Simulation summary

HISS run on interstitial O in the Al2O3/Ge(001) interface region, 0.6 Å into the Ge from interface 2, the lower (001) face of Ge against Al2O3, bonded to 2 Ge at charge 0, bonded to 1 Al + 2 Ge at charge -2, Fermi level at the VBM of Ge, against O2 molecules (remark: one site in one model; not converged with the cell's size; not checked against measurements) finished: E_f (q = 0) = -2.44 eV